{"formula": "Ca4Mg2CoRh3", "sg": "C2", "xc": "HSE06", "remark": "doubtful", "mixing energy relative to Ca2MgRh2 and Ca2MgCo2 in the Immm structure [meV atom⁻¹]": -40.48}